Computed values

We ran LAK ΔSCF on r2SCAN geometries on an In atom (with a share of the trapped electrons; neighbours O at 2.10, 2.13, 2.31 and 2.34 Å; nearest metal Zn at 2.85 Å; 2.83 Å from the defect) at interstitial H (charge -1; as a hydroxyl; nearest metals Zn at 2.5 Å, Ga at 2.6 Å, Zn at 2.6 Å, Ga at 2.8 Å and In at 2.8 Å) in a-InGaZnO₄ (cooling rate 270 K/ps) (remark: not checked against measurements; a learned potential made the glass; it may ionize in a larger cell; metals trap two of the electrons, and in HSE06 such forms are almost never as stable as charge +1; without the cell's charged background, about 0.2 eV higher per unit of positive charge) and found that its In 3d XPS binding energy shift vs. the mean over In atoms in the defect-free film is -0.76 eV.